First-principles data

Formula; Symmetry; Theory; ΔEf [eV/atom]
ordered In₀.₅Ga₀.₅BN₂; R3m; PET-OMAD-S (machine-learned potential); -0.3
LaZnSb2; P4/nmm; DFT-LDA; -0.7